{"compound": "2H-tungsten diselenide", "system": "N on the Se site (NSe), μ_tot(q = 0) = 1 μB, μ_tot(q = -1) = 0 μB", "method": "HISS", "remark": "this method missed its lab check", "trap level Et − Ev (-/0) [eV]": 0.31, "trap depth Ec − Et (-/0) [eV]": 1.22}
{"compound": "HZO (HfZrO4)", "space_group": "Pc", "system": "Rh on the Hf site (RhHf), spin-polarized, total moment 1 μB at charge state -4 and 0 μB at charge state -5, not the lowest-energy structure but a metastable one at charge state -5", "method": "HSE06", "remark": "it has rearranged away from the named sites; one charge is never the lowest (negative U)", "trap level Et − Ev (5-/4-) [eV]": 5.09, "trap depth Ec − Et (5-/4-) [eV]": 0.53}
{"compound": "YAG (Y3Al5O12)", "space_group": "Ia-3d", "system": "Ag on Al's site, on the 16a site with 6 O neighbours at a mean 1.92 Å", "method": "G₀W₀@r2SCAN + r2SCAN relaxation energies", "remark": "less sure for a partly filled d or f shell; the host's gap may be too narrow; not converged with the cell's size; not checked against measurements", "trap level Et − Ev (2-/-) [eV]": 4.11}
{"compound": "4H-silicon carbide", "system": "Fe on the Si site (FeSi), Si(h) site, total magnetization 5 μ_B (q = -1) and 4 μ_B (q = -2)", "method": "DD-r2SCAN", "trap level Et − Ev (2-/-) [eV]": 3.12, "trap depth Ec − Et (2-/-) [eV]": 0.38}
{"compound": "amorphous SiO2 (densified) containing one interstitial Ga atom", "system": "ensemble mean over amorphous models, lowest-energy site in each", "method": "DD-PBE0 on r2SCAN geometries", "remark": "not checked against measurements; the glass is a bond-switching model", "trap level Et − Ev (+/3+) [eV]": 3.41, "trap level Et − Ev (0/+) [eV]": 7.32}
{"compound": "monoclinic hafnia", "space_group": "P2_1/c", "system": "Ba on the Hf site neighboring F on the O site (BaHf–FO), most favourable atomic arrangement for each defect charge", "method": "r²SCAN", "remark": "its two charges lie on unlike sites or axes; one charge would lose its carrier to a band; not checked against measurements", "trap level Et − Ev (3-/-) [eV]": 4.78, "pressure coefficient of ε(-1/-3) − EV [meV/GPa]": 13, "linear pressure coefficient of E_CBM − ε(-1/-3) [meV/GPa]": -8}
{"compound": "Al7BN8", "space_group": "Cm", "system": "Nb on the Al site (NbAl), ordered alloy, Wyckoff position 4b, coordinated by 4 N at an average distance of 1.90 Å", "method": "r2SCAN with HSE06 band edges", "remark": "less sure for a partly filled d or f shell; the host's gap may be too narrow", "trap level Et − Ev (+/2+) [eV]": 2.95, "trap depth Ec − Et (+/2+) [eV]": 2.14, "trap level Et − Ev (0/+) [eV]": 3.57, "trap depth Ec − Et (0/+) [eV]": 1.52, "trap level Et − Ev (-/0) [eV]": 4.25, "trap depth Ec − Et (-/0) [eV]": 0.84}
{"compound": "diamond cubic silicon", "space_group": "Fd-3m", "system": "Pt at a substitutional site neighboring Sn at a substitutional site (PtSi–SnSi), most favourable atomic arrangement for each defect charge", "method": "r²SCAN", "remark": "the spin is unsure; one charge would lose its carrier to a band", "trap level Et − Ev (-/0) [eV]": 0.78, "pressure coefficient of ε(0/-1) − EV [meV/GPa]": 3, "linear pressure coefficient of E_CBM − ε(0/-1) [meV/GPa]": -21}
{"compound": "interstitial In atom in a-SiOₓ (x = 1.75)", "system": "ensemble mean over amorphous models, lowest-energy site in each", "method": "PBEsol on r2SCAN geometries", "remark": "not checked against measurements; the glass is a bond-switching model; a charge between them is left out, as it didn't stay on the guest; inside a band", "trap level Et − Ev (+/3+) [eV]": -0.06}
{"compound": "zircon (ZrSiO4)", "system": "Be on the Zr site (BeZr)", "method": "r2SCAN with HSE06 band edges + a polaron self-interaction correction", "remark": "the host's gap may be too narrow; the carriers probably lie mostly on the host's atoms", "trap level Et − Ev (2-/-) [eV]": 1.91, "trap depth Ec − Et (2-/-) [eV]": 4.54}
{"compound": "orthorhombic antimony triselenide", "space_group": "Pnma", "system": "K on the Sb site (KSb), 4c site, 6-fold coordinated by selenium, average site–Se distance 2.95 Å", "method": "DD-RSH-CAM", "trap level Et − Ev (2-/0) [eV]": 0.41, "trap depth Ec − Et (2-/0) [eV]": 0.97}
{"compound": "w-aluminum nitride", "system": "S on the N site neighboring Ti on the Al site (SN–TiAl), most favourable atomic arrangement for each defect charge", "method": "DD-r2SCAN", "remark": "not checked against measurements", "trap level Et − Ev (0/+) [eV]": 4.50, "pressure coefficient of ε(+1/0) − EV [meV/GPa]": 10, "linear pressure coefficient of E_CBM − ε(+1/0) [meV/GPa]": 34}
{"compound": "hafnium orthosilicate (HfSiO4)", "space_group": "I4_1/amd", "system": "Y on the Hf site neighboring a vacant O site (YHf–VO), most favourable atomic arrangement for each defect charge", "method": "r²SCAN", "remark": "not checked against measurements", "trap level Et − Ev (-/+) [eV]": 2.76, "pressure coefficient of ε(+1/-1) − EV [meV/GPa]": -10, "linear pressure coefficient of E_CBM − ε(+1/-1) [meV/GPa]": 34}
{"compound": "rhombohedral bismuth(III) selenide", "system": "Pt on the Bi site (PtBi)", "method": "DD-RSH-CAM", "remark": "spin-orbit coupling matters here, and is left out; less sure for a partly filled d or f shell; this method missed its lab check", "trap level Et − Ev (-/+) [eV]": 0.56, "trap depth Ec − Et (-/+) [eV]": 0.18}
{"compound": "Ni at the P site of monolayer black phosphorus (free-standing)", "method": "HSE06", "remark": "such values missed their lab check", "trap level Et − Ev (-/0) [eV]": 0.92, "trap depth Ec − Et (-/0) [eV]": 0.68, "vacuum-aligned ε(0/-1) [eV]": -4.54}
{"compound": "corundum (aluminum oxide)", "system": "Si on the Al site neighboring a H interstitial defect (Si_Al–H_i), μ_tot(q = 0) = 0 μB, μ_tot(q = -1) = 1 μB", "method": "HSE06", "trap level Et − Ev (-/0) [eV]": 6.45, "trap depth Ec − Et (-/0) [eV]": 1.66}
{"compound": "Pb2ZrTiO6", "space_group": "R3m", "system": "Rh on Ti's site", "method": "HSE06", "remark": "less sure for a partly filled d or f shell; a charge may not be stable; the host's gap is unsure", "trap level Et − Ev (+/4+) [eV]": 0.24, "trap depth Ec − Et (+/4+) [eV]": 3.68}
{"compound": "silicon carbodiimide nitride (Si2CN4)", "space_group": "Aea2", "system": "W on the C site (WC)", "method": "G₀W₀@r2SCAN + r2SCAN relaxation energies", "remark": "spin-orbit coupling matters here, and is left out; less sure for a partly filled d or f shell; an unsure finite-size correction; the carriers may be the host's own; a charge may not be stable; the host's gap may be too narrow; not converged with the cell's size; not checked against measurements", "trap level Et − Ev (3-/2-) [eV]": 5.79}
{"compound": "magnesium zinc selenide MgZn7Se8", "space_group": "F-43m", "system": "Ta on the Mg site (TaMg), atomically ordered alloy", "method": "DD-RSH-CAM", "remark": "spin-orbit coupling matters here, and is left out; less sure for a partly filled d or f shell", "trap level Et − Ev (2+/3+) [eV]": 0.67, "trap depth Ec − Et (2+/3+) [eV]": 2.53, "trap level Et − Ev (+/2+) [eV]": 1.20, "trap depth Ec − Et (+/2+) [eV]": 2.00, "trap level Et − Ev (0/+) [eV]": 2.96, "trap depth Ec − Et (0/+) [eV]": 0.24}
{"compound": "c-boron nitride", "system": "O on the N site neighboring Si on the B site (ON–SiB), most favourable atomic arrangement for each defect charge", "method": "DD-r2SCAN", "remark": "the pair may not be bound; not checked against measurements", "trap level Et − Ev (0/2+) [eV]": 4.44, "pressure coefficient of ε(+2/0) − EV [meV/GPa]": 4, "linear pressure coefficient of E_CBM − ε(+2/0) [meV/GPa]": 0}
{"compound": "freestanding MoSi2N4 monolayer with one inner N atom replaced by C", "method": "r2SCAN+rVV10", "remark": "a shallow level, mostly set by the cell's size; depends on the cell's size; such values missed their lab check", "trap level Et − Ev (-/0) [eV]": 0.42, "trap depth Ec − Et (-/0) [eV]": 1.48, "vacuum-aligned ε(0/-1) [eV]": -5.05}
{"compound": "orthorhombic tantalum(V) nitride", "system": "Pt on the Ta site (PtTa), 8f Wyckoff site, 6 N neighbours, mean distance 2.09 Å", "method": "DD-RSH-CAM", "remark": "spin-orbit coupling matters here, and is left out; less sure for a partly filled d or f shell; a charge may not be stable", "trap level Et − Ev (3-/-) [eV]": 2.09, "trap depth Ec − Et (3-/-) [eV]": 0.22}
{"compound": "cubic yttria", "space_group": "Ia-3", "system": "Hf on the Y site neighboring a H interstitial defect (Hf_Y–H_i), most favourable atomic arrangement for each defect charge", "method": "r²SCAN", "remark": "the pair may not be bound; its two charges lie on unlike sites or axes; not checked against measurements", "trap level Et − Ev (0/2+) [eV]": 2.34, "pressure coefficient of ε(+2/0) − EV [meV/GPa]": -6, "linear pressure coefficient of E_CBM − ε(+2/0) [meV/GPa]": 33}
{"compound": "MgZnSe2", "space_group": "P-4m2", "system": "interstitial Ti, an ordered alloy", "method": "r2SCAN+rVV10 with HSE06 band edges", "remark": "a lower state may be missing; less sure for a partly filled d or f shell; the host's gap may be too narrow", "trap level Et − Ev (+/2+) [eV]": 1.70, "trap depth Ec − Et (+/2+) [eV]": 1.24}